Relaxed structures from a DFT study of gaseous BMe2(acac); name: (acetylacetonato)dimethylborane

They can include metastable forms and fragments. An ion may have rearranged or come apart. Learned potentials proposed many of the starting structures.

The neutral form of BMe2(acac) (1 B, 7 C, 13 H and 2 O atoms, singlet), relaxed in ωB97X-D3(BJ):
23
pbc="F F F"
B 0.714 -0.294 -1.012
C 1.068 -1.502 -1.992
H 2.146 -1.734 -1.96
H 0.82 -1.25 -3.036
H 0.522 -2.425 -1.733
C 1.434 1.118 -1.265
H 1.132 1.897 -0.542
H 1.205 1.5 -2.274
H 2.531 1.016 -1.198
C 0.91 -0.549 2.794
C 0.347 -0.276 1.431
O 1.021 -0.743 0.451
C -0.866 0.401 1.248
C -1.449 0.38 -0.026
C -2.86 0.828 -0.266
O -0.83 -0.068 -1.051
H 1.048 -1.635 2.915
H 1.905 -0.083 2.869
H 0.262 -0.167 3.594
H -1.424 0.778 2.104
H -2.852 1.656 -0.991
H -3.354 1.152 0.659
H -3.428 0.001 -0.72

The cation of BMe2(acac) (1 B, 7 C, 13 H and 2 O atoms, charge +1, doublet), relaxed in ωB97X-D3(BJ):
23
pbc="F F F"
B 0.515 -0.573 -0.892
C 1.102 -1.48 -2.02
H 2.191 -1.603 -1.942
H 0.848 -1.121 -3.027
H 0.649 -2.483 -1.905
C 1.522 1.246 -1.328
H 1.099 1.866 -0.53
H 1.161 1.425 -2.345
H 2.56 0.922 -1.214
C 0.948 -0.503 2.804
C 0.295 -0.3 1.486
O 0.969 -0.746 0.453
C -0.951 0.299 1.308
C -1.504 0.348 0.03
C -2.86 0.869 -0.277
O -0.83 -0.099 -1.001
H 1.115 -1.582 2.955
H 1.939 -0.023 2.794
H 0.344 -0.102 3.626
H -1.512 0.666 2.166
H -2.778 1.674 -1.024
H -3.369 1.239 0.621
H -3.454 0.063 -0.738

The anion of BMe2(acac) (1 B, 7 C, 13 H and 2 O atoms, charge -1, doublet), relaxed in ωB97X-D3(BJ):
23
pbc="F F F"
B -0.003 -1.072 0.585
C 0.507 -2.593 0.826
H 1.283 -2.874 0.09
H 0.942 -2.718 1.835
H -0.323 -3.317 0.729
C -1.155 -0.584 1.641
H -0.788 -0.626 2.684
H -1.475 0.456 1.444
H -2.055 -1.225 1.578
C -1.6 0.378 -2.51
C -0.639 0.249 -1.366
O -0.556 -0.981 -0.831
C 0.16 1.29 -0.883
C 1.087 1.066 0.139
C 2.035 2.102 0.667
O 1.202 -0.148 0.703
H -1.595 1.399 -2.925
H -2.632 0.134 -2.193
H -1.344 -0.329 -3.324
H 0.076 2.286 -1.327
H 1.91 3.063 0.143
H 1.88 2.27 1.75
H 3.085 1.774 0.545

The neutral form of BMe(acac) (1 B, 6 C, 10 H and 2 O atoms, doublet), relaxed in ωB97X-D3(BJ):
19
pbc="F F F"
B -0.258 -1.335 0.374
C -0.475 -2.826 0.807
H -1.187 -2.912 1.642
H -0.817 -3.452 -0.03
H 0.484 -3.246 1.156
C -0.308 1.957 2.067
C -0.146 0.988 0.948
O -0.385 -0.328 1.306
C 0.211 1.266 -0.362
C 0.33 0.263 -1.311
C 0.706 0.413 -2.745
O 0.086 -1.046 -0.929
H -0.106 2.982 1.726
H -1.332 1.918 2.477
H 0.381 1.721 2.896
H 0.404 2.301 -0.653
H 1.617 -0.166 -2.975
H 0.889 1.468 -2.99
H -0.094 0.032 -3.403

The cation of BMe(acac) (1 B, 6 C, 10 H and 2 O atoms, charge +1, singlet), relaxed in ωB97X-D3(BJ):
19
pbc="F F F"
B -0.254 -1.354 0.38
C -0.475 -2.818 0.804
H -1.188 -2.903 1.636
H -0.807 -3.445 -0.036
H 0.485 -3.235 1.158
C -0.307 1.951 2.037
C -0.145 0.966 0.943
O -0.369 -0.291 1.284
C 0.213 1.277 -0.365
C 0.331 0.248 -1.294
C 0.7 0.426 -2.717
O 0.104 -1.001 -0.926
H -0.106 2.974 1.698
H -1.332 1.88 2.436
H 0.376 1.685 2.861
H 0.398 2.309 -0.657
H 1.605 -0.167 -2.929
H 0.875 1.48 -2.965
H -0.105 0.018 -3.349

The anion of BMe(acac) (1 B, 6 C, 10 H and 2 O atoms, charge -1, singlet), relaxed in ωB97X-D3(BJ):
19
pbc="F F F"
B -0.351 -1.306 0.37
C -0.455 -2.836 0.802
H -0.856 -2.955 1.821
H -1.1 -3.393 0.1
H 0.539 -3.317 0.762
C -0.312 1.94 2.024
C -0.648 1.063 0.852
O -0.582 -0.338 1.283
C 0.029 1.269 -0.38
C 0.379 0.278 -1.25
C 0.85 0.417 -2.66
O -0.03 -1.055 -0.95
H -0.291 2.998 1.707
H -1.052 1.86 2.842
H 0.688 1.704 2.476
H 0.269 2.302 -0.663
H 1.727 -0.221 -2.879
H 1.133 1.462 -2.864
H 0.061 0.128 -3.392
